Calculated properties

formula & symmetry & system & theory & remark & result \\
\hline
face-centered cubic gold & - & Mn_Au center & PBEsol & - & local magnetic moment on the solute atom 4.0 Bohr magnetons; defect-induced magnetic moment change ΔM 4.4 Bohr magnetons \\
low-density amorphous InGaZnO4 (4.75 g/cm³) & - & Zn atom (neighbours O at 1.89, 1.91, 2.04 and 2.12 Å; nearest metal Ga at 3.05 Å; 2.32 Å from the defect) at interstitial H (charge +1; as a hydroxyl; nearest metals Zn at 2.3 Å, Zn at 2.4 Å, In at 2.6 Å, Zn at 2.7 Å and Ga at 2.9 Å) & r2SCAN & such values missed their lab check; a learned potential made the glass & ⁶⁷Zn NQCC (C_Q) 29.0 MHz; electric-field-gradient (EFG) asymmetry η 0.47 \\
gas-phase dissociative ionization e⁻ + ZnEt2(SMe2) → ZnEt(SMe2) + C2H5⁺ + 2 e⁻ & - & - & B2GP-PLYP-D3(BJ)//ωB97X-D3(BJ) & not checked against measurements & thermochemical threshold at 0 K 10.91 eV \\
pristine RuAl (110) facet & - & surface Al atom (bonded to 6 Ru and 3 Al, and to 2 C and Ru of the adsorbate; 0.1 Å below the adsorbate-free surface's top heavy atom) beside intact adsorbed tricarbonyl(1,3-cyclohexadiene)ruthenium, coverage 1.00 per nm² & RPBE ΔSCF on r²SCAN+rVV10 geometries & its lab check passed, but had no case like this & Al 2p3/2 chemical shift referenced to the substrate's own Al 2p3/2 line 0.74 eV \\
a Si dangling bond (backed by two Ge and one Si) near the interface of HfO2/SiO2 on Si0.75Ge0.25(001) strained to Si & - & 0.6 Å into the Si0.75Ge0.25 from interface 4, the lower (001) face of Si0.75Ge0.25 against SiO2, total charge -1, reaction: Si-H + H in a bond of the channel → bare Si + H2 & r2SCAN & one path at one site in one model; the bonds that change differ from those named; the same calculation in HSE06 missed its lab check & energy of the initial state relative to the neutral dangling bond alone, H2 in the gas and an electron at the conduction edge of Si0.75Ge0.25 -0.67 eV; energy of the transition state relative to the neutral dangling bond alone, H2 in the gas and an electron at the conduction edge of Si0.75Ge0.25 0.33 eV; energy of the final state relative to the neutral dangling bond alone, H2 in the gas and an electron at the conduction edge of Si0.75Ge0.25 0.03 eV \\
nitrided SiO2 on Si0.75Ge0.25(110) strained to Si & - & Ge atom (bonded to 2 Si at 2.39 Å and 2 Ge at 2.44 Å; 8.4 Å into the Si0.75Ge0.25 from the interface) in a stack & PBEsol ΔSCF on HSE06 geometries & atoms' shifts narrowly missed their lab check; one small model of the interface & Ge 2p BE shift (reference: mean peak position inside the Si0.75Ge0.25) 0.05 eV; Ge 2p BE shift due to initial-state effects, relative to the average BE inside the Si0.75Ge0.25 0.07 eV; final-state (relaxation) component of the Ge 2p chemical shift referenced to the mean peak position inside the Si0.75Ge0.25 -0.02 eV \\
bare (111) face of copper & - & reaction CHO2* → H* + CO2 at a full inhibitor layer of HCOOH (bound by HCOOH → CHO2* + ½ H2; 6.7 per nm²), 1.48 nm² cell & transition-state theory on optB88-vdW//r²SCAN+rVV10 & r2SCAN+rVV10 missed its lab check on layers' densities and losses; a higher saddle may lie on the way; other bonds change too & log10 of the net rate per site in s⁻¹ at 150 °C, for this reaction in the absence of competing ones 4.6; log10 of the net rate per site in s⁻¹ at 250 °C, for this reaction in the absence of competing ones 6.3; log10 of the net rate per site in s⁻¹ at 350 °C, for this reaction in the absence of competing ones 7.5; log10 of the net rate per site in s⁻¹ at 450 °C, for this reaction in the absence of competing ones 8.4 \\
tetragonal Pd8In2Se & P4/mmm, no. 123 & r2SCAN structure & r2SCAN & - & ballistic conductance per unit area across the (001) plane 0.188 ×10¹⁵ S/m²; ballistic conductance per unit area across the (100) plane 0.285 ×10¹⁵ S/m²; ballistic conductance per unit area across the (110) plane 0.280 ×10¹⁵ S/m²; ballistic conductance per unit area across the (101) plane 0.280 ×10¹⁵ S/m²; ballistic conductance per unit area across the (111) plane 0.281 ×10¹⁵ S/m² \\